a-InGaZnO4 (cooling rate 270 K/ps), O atom (bonded to 2 Ga and 1 Zn at 1.88 to 2.00 Å), quenched sample no. 7, free of defects; r2SCAN meta-GGA (remark: such values missed their lab check; a learned potential made the glass); quadrupole coupling C_Q of ¹⁷O 4.88 MHz; field-gradient asymmetry η 0.59